Simulation summary

- Ni9AgAu2C3 (P-3m1): r²SCAN (remark: doubtful) mixing energy relative to Ni$_3$AuC and Ni$_3$AgC in the Pm$\bar{3}$m structure -0.818 meV atom⁻¹